r2SCAN run on AgNb31N32 (space group Pm-3m) finished: ρ = 8.27 g/cm^3, ΔE vs. competing phases = 264 meV/atom, cohesion energy = 6.58 eV atom⁻¹, density of states at the Fermi level = 0.48 per eV per atom
r2SCAN+rVV10 run on C40 HfSn2 finished: ρ = 10.47 g/cm^3, ΔE vs. competing phases = -36 meV/atom, cohesion energy = 4.86 eV atom⁻¹, density of states at the Fermi level = 0.38 per eV per atom
r2SCAN run on MnPt7N16 (space group R-3) finished: ρ = 12.29 g/cm^3, ΔE vs. competing phases = 396 meV/atom, cohesion energy = 4.69 eV atom⁻¹
r2SCAN+U run on Sr13Mn8O30 (space group P-1, No. 2) finished: ρ = 4.97 g/cm^3, ΔE vs. competing phases = 47 meV/atom
r2SCAN run on Ta7Cr (space group R-3m, No. 166) finished: ρ = 15.62 g/cm^3, ΔE vs. competing phases = 66 meV/atom, cohesion energy = 7.34 eV atom⁻¹, density of states at the Fermi level = 1.02 per eV per atom
r2SCAN+U+rVV10 run on MgAu2O4 (space group I4_1/amd, No. 141) finished: ρ = 8.13 g/cm^3, ΔE vs. competing phases = 95 meV/atom
r2SCAN+rVV10 run on Bi3InTe6 (space group R3m, No. 160) finished: ρ = 7.31 g/cm^3, ΔE vs. competing phases = 12 meV/atom, cohesion energy = 2.80 eV atom⁻¹
r2SCAN run on Cu12RuO4(PO4)3 (space group Cm, No. 8) finished: ρ = 5.53 g/cm^3, ΔE vs. competing phases = 137 meV/atom, cohesion energy = 4.48 eV atom⁻¹